| Formula | Symmetry | System | Method | Remark | Si-29 contact hyperfine constant [MHz] | Anisotropic part b of the silicon-29 hyperfine interaction (where A∥ = a + 2b) [MHz] |
|---|---|---|---|---|---|---|
| 4H-silicon carbide | P6_3mc, No. 186 | Be_C center, 4H polytype, charge +3, spin 1/2, on the quasi-cubic site of C, about C1 symmetry, nucleus: Si with 3 C at 1.84 to 1.93 Å and 1 Be at 2.37 Å, 3.15 Å from the atom with the most spin | PBEsol on HSE06 geometries | the isotropic part lacks core polarization | -56.7 | -7.67 |